crystal & space group & theory & mean atomic volume [A^3/atom] \\
\hline
MgZn2InGaO6 & Pm & DFT-PBEsol & 11.9 \\
LaNbPO & P4/nmm & DFT-PBEsol & 18.3 \\
Ca2MgZnN & P4/mmm & DFT-PBEsol & 20.0 \\
Co$_2$Al$_3$ & P$\bar{3}$m1 & PET-OMat-S (machine-learned potential) & 13.7 \\